First-principles data

1. Cl<sub>2</sub>FNp in #8: r²SCAN+rVV10 formation energy -3.05 eV per atom
2. CsLiCeCl5 in C2/c: r²SCAN+U formation energy -2.42 eV per atom
3. Nb<sub>2</sub>NiRh<sub>2</sub> in #12: DFT (r2SCAN) formation energy -0.34 eV per atom
4. B<sub>2</sub>Mg<sub>3</sub>Rh<sub>4</sub> in #10: DFT (r2SCAN) formation energy -0.56 eV per atom